First-principles data

[hybrid DFT (HSE06)] Hg8N4I3Cl [P-3m1, #164]: crystallographic density Dx = 7.707 g cm⁻³, average nearest-neighbor distance = 2.412 Å, a-axis lattice constant = 6.707 Å, cell length c = 11.49 Å, mean separation ⟨d⟩ between chlorine and its 6 closest neighbors = 3.353 Å, mean separation ⟨d⟩ between iodine and its 6 closest neighbors = 3.427 Å
[DFT (r2SCAN)] TiAg8 intermetallic [I4/mmm, #139]: crystallographic density Dx = 9.689 g cm⁻³, average nearest-neighbor distance = 2.897 Å, a-axis lattice constant = 8.732 Å, cell length c = 4.094 Å, mean separation ⟨d⟩ between silver and its 12 closest neighbors = 2.907 Å
[DFT (r2SCAN)] Al3InAsSb3 [Cm, #8]: crystallographic density Dx = 4.550 g cm⁻³, average nearest-neighbor distance = 2.577 Å, a-axis lattice constant = 8.708 Å, cell parameter along the b axis = 8.688 Å, cell length c = 7.506 Å, conventional unit-cell parameter β = 125.2 °
[DFT (r2SCAN)] Zr4Ga2BC [P2/m, #10]: crystallographic density Dx = 6.309 g cm⁻³, average nearest-neighbor distance = 2.484 Å, mean separation ⟨d⟩ between carbon and its 6 closest neighbors = 2.330 Å, mean separation ⟨d⟩ between boron and its 6 closest neighbors = 2.365 Å
[hybrid DFT (HSE06)] magnesium zinc tungsten oxide Mg3ZnW4O16 [C2, #5]: crystallographic density Dx = 7.114 g cm⁻³, average nearest-neighbor distance = 1.871 Å, a-axis lattice constant = 9.388 Å, cell parameter along the b axis = 11.40 Å, cell length c = 6.766 Å, conventional unit-cell parameter β = 133.2 °
[DFT (r2SCAN)] Sc6Ru3Ir2 [Immm]: crystallographic density Dx = 8.159 g cm⁻³, average nearest-neighbor distance = 2.739 Å, a-axis lattice constant = 4.544 Å, cell parameter along the b axis = 6.328 Å, cell length c = 13.55 Å, mean separation ⟨d⟩ between iridium and its 8 closest neighbors = 2.770 Å
[DFT (r2SCAN)] Ga3AlP2NAs [Pm]: crystallographic density Dx = 4.370 g cm⁻³, average nearest-neighbor distance = 2.182 Å, a-axis lattice constant = 6.100 Å, cell parameter along the b axis = 3.720 Å, cell length c = 6.481 Å, conventional unit-cell parameter β = 90.29 °
[DFT (PBEsol)] Mg2Zn2S3Se [P4/mmm, #123]: crystallographic density Dx = 4.254 g cm⁻³, average nearest-neighbor distance = 2.571 Å, a-axis lattice constant = 5.188 Å, cell length c = 5.142 Å, mean separation ⟨d⟩ between zinc and its 6 closest neighbors = 2.586 Å
[DFT (r2SCAN)] Pd3AgHg3 intermetallic [C2/m, #12]: crystallographic density Dx = 13.78 g cm⁻³, average nearest-neighbor distance = 2.841 Å, a-axis lattice constant = 4.791 Å, cell parameter along the b axis = 22.11 Å, cell length c = 4.777 Å, conventional unit-cell parameter β = 101.4 °
[DFT (r2SCAN)] titanium tantalum carbide TiTa4C4 [I4/m, #87]: crystallographic density Dx = 12.52 g cm⁻³, average nearest-neighbor distance = 2.099 Å, a-axis lattice constant = 6.988 Å, cell length c = 4.454 Å, mean separation ⟨d⟩ between tantalum and its 5 closest neighbors = 2.202 Å
[HSE06+D3] As4SeS3Br4 [Cm, #8]: crystallographic density Dx = 3.974 g cm⁻³, average nearest-neighbor distance = 2.397 Å, a-axis lattice constant = 12.44 Å, cell parameter along the b axis = 7.614 Å, cell length c = 9.339 Å, conventional unit-cell parameter β = 131.3 °
[DFT (r2SCAN)] Nb2MoWPt2Al10 [Fmm2, #42]: crystallographic density Dx = 7.650 g cm⁻³, average nearest-neighbor distance = 2.654 Å, a-axis lattice constant = 7.413 Å, cell parameter along the b axis = 7.558 Å, cell length c = 17.44 Å, mean separation ⟨d⟩ between molybdenum and its 12 closest neighbors = 2.784 Å
[DFT (r2SCAN)] magnesium copper gold germanide Mg4CuAu2Ge [C2/m, #12]: crystallographic density Dx = 7.597 g cm⁻³, average nearest-neighbor distance = 2.775 Å, a-axis lattice constant = 15.28 Å, cell parameter along the b axis = 4.560 Å, cell length c = 7.989 Å, conventional unit-cell parameter β = 99.78 °
[DFT (r2SCAN)] Zr4Cu2Au2AlGa3 [Cmm2, #35]: crystallographic density Dx = 8.098 g cm⁻³, average nearest-neighbor distance = 2.613 Å, a-axis lattice constant = 8.628 Å, cell parameter along the b axis = 8.630 Å, cell length c = 6.180 Å, mean separation ⟨d⟩ between gold and its 8 closest neighbors = 2.699 Å
[DFT (PBEsol)] Cr2Pd5Pt [I4/mmm] (remark: not the ground state): crystallographic density Dx = 12.23 g cm⁻³, average nearest-neighbor distance = 2.712 Å, a-axis lattice constant = 5.423 Å, cell length c = 7.676 Å, mean separation ⟨d⟩ between platinum and its 12 closest neighbors = 2.712 Å, mean separation ⟨d⟩ between palladium and its 12 closest neighbors = 2.712 Å
[DFT (r2SCAN)] TiNb2SiGe5 [C2]: crystallographic density Dx = 7.323 g cm⁻³, average nearest-neighbor distance = 2.630 Å, a-axis lattice constant = 4.920 Å, cell parameter along the b axis = 8.544 Å, cell length c = 6.742 Å, conventional unit-cell parameter β = 90.04 °
[DFT (PBEsol)] Ba3SrTiCoO8 [Amm2, #38]: crystallographic density Dx = 6.197 g cm⁻³, average nearest-neighbor distance = 2.135 Å, a-axis lattice constant = 5.488 Å, cell parameter along the b axis = 5.504 Å, cell length c = 13.03 Å, mean separation ⟨d⟩ between strontium and its 9 closest neighbors = 2.688 Å
[DFT (r2SCAN)] Ti10B3C3Si4 [P2/m, #10]: crystallographic density Dx = 4.243 g cm⁻³, average nearest-neighbor distance = 2.246 Å, a-axis lattice constant = 5.408 Å, cell parameter along the b axis = 3.111 Å, cell length c = 15.45 Å, conventional unit-cell parameter β = 96.72 °
[DFT (PBEsol)] palladium copper silver antimonide Pd6CuAg3Sb2 [Cm, #8]: crystallographic density Dx = 11.11 g cm⁻³, average nearest-neighbor distance = 2.717 Å, a-axis lattice constant = 8.281 Å, cell parameter along the b axis = 7.591 Å, cell length c = 6.374 Å, conventional unit-cell parameter β = 108.8 °
[DFT (r2SCAN)] TaNb3W4 intermetallic [I4mm, #107]: crystallographic density Dx = 14.72 g cm⁻³, average nearest-neighbor distance = 2.773 Å, a-axis lattice constant = 4.545 Å, cell length c = 13.05 Å, mean separation ⟨d⟩ between niobium and its 14 closest neighbors = 2.996 Å, mean separation ⟨d⟩ between tantalum and its 14 closest neighbors = 2.995 Å
[DFT (r2SCAN)] YLu3S4Te2 [C2]: crystallographic density Dx = 5.760 g cm⁻³, average nearest-neighbor distance = 2.739 Å, a-axis lattice constant = 6.698 Å, cell parameter along the b axis = 13.23 Å, cell length c = 6.695 Å, conventional unit-cell parameter β = 104.3 °
[DFT (r2SCAN)] MgZr3Ir2NiAl2 [Amm2, #38]: crystallographic density Dx = 8.507 g cm⁻³, average nearest-neighbor distance = 2.611 Å, mean separation ⟨d⟩ between aluminum and its 2 closest neighbors = 2.431 Å
[DFT (r2SCAN)] niobium chromium tin germanide NbCr6Sn5Ge [P-6m2, #187]: crystallographic density Dx = 8.463 g cm⁻³, average nearest-neighbor distance = 2.604 Å, a-axis lattice constant = 5.246 Å, cell length c = 8.819 Å, mean separation ⟨d⟩ between germanium and its 6 closest neighbors = 2.603 Å, mean separation ⟨d⟩ between tin and its 6 closest neighbors = 2.702 Å
[DFT (PBEsol)] vanadium aluminum iron nitride V6AlFeN2 [Amm2, #38]: crystallographic density Dx = 6.159 g cm⁻³, average nearest-neighbor distance = 2.078 Å, a-axis lattice constant = 7.824 Å, cell parameter along the b axis = 2.833 Å, cell length c = 10.13 Å, mean separation ⟨d⟩ between iron and its 8 closest neighbors = 2.459 Å
[hybrid DFT (HSE06)] Ba2Sr2N2FBr [P2/m, #10]: crystallographic density Dx = 4.975 g cm⁻³, average nearest-neighbor distance = 2.773 Å, a-axis lattice constant = 6.868 Å, cell parameter along the b axis = 3.960 Å, cell length c = 14.34 Å, conventional unit-cell parameter β = 99.28 °
[hybrid DFT (HSE06)] BaSrMgS2Br2 [Cmcm, #63]: crystallographic density Dx = 3.974 g cm⁻³, average nearest-neighbor distance = 2.797 Å, a-axis lattice constant = 6.969 Å, cell parameter along the b axis = 16.25 Å, cell length c = 6.981 Å, mean separation ⟨d⟩ between barium and its 14 closest neighbors = 3.595 Å
[hybrid DFT (HSE06)] SnCd2HgS4 [I-4]: crystallographic density Dx = 5.049 g cm⁻³, average nearest-neighbor distance = 2.589 Å, a-axis lattice constant = 6.063 Å, cell length c = 12.03 Å, mean separation ⟨d⟩ between mercury and its 4 closest neighbors = 2.586 Å, mean separation ⟨d⟩ between cadmium and its 4 closest neighbors = 2.562 Å
[DFT (PBEsol)] Y4P4TeSe3 [Cm, #8]: crystallographic density Dx = 5.535 g cm⁻³, average nearest-neighbor distance = 2.692 Å, a-axis lattice constant = 7.713 Å, cell parameter along the b axis = 7.535 Å, cell length c = 9.423 Å, conventional unit-cell parameter β = 112.4 °
[hybrid DFT (HSE06)] Cs3RbTeSSe4 [Cm]: crystallographic density Dx = 4.029 g cm⁻³, average nearest-neighbor distance = 2.852 Å, a-axis lattice constant = 11.76 Å, cell parameter along the b axis = 8.025 Å, cell length c = 8.393 Å, conventional unit-cell parameter β = 92.63 °
[DFT (r2SCAN)] Sc6Zr3SO2 [C2/m, #12]: crystallographic density Dx = 4.413 g cm⁻³, average nearest-neighbor distance = 2.267 Å, a-axis lattice constant = 8.243 Å, cell parameter along the b axis = 9.316 Å, cell length c = 5.962 Å, conventional unit-cell parameter β = 93.13 °
[DFT (r2SCAN)] Hf3Co6B3Si2Ge [Fmm2, #42]: crystallographic density Dx = 9.968 g cm⁻³, average nearest-neighbor distance = 2.207 Å, a-axis lattice constant = 5.079 Å, cell parameter along the b axis = 15.24 Å, cell length c = 9.040 Å, mean separation ⟨d⟩ between silicon and its 5 closest neighbors = 2.208 Å
[DFT (r2SCAN)] vanadium germanide VGe2 [P6222, #180]: crystallographic density Dx = 7.535 g cm⁻³, average nearest-neighbor distance = 2.584 Å, a-axis lattice constant = 4.777 Å, cell length c = 6.564 Å, mean separation ⟨d⟩ between germanium and its 10 closest neighbors = 2.689 Å; vs experimental value: a = 4.806, c = 6.634 Å (C40 (CrSi2 type), metastable, synthesized at high pressure, X-ray powder diffraction)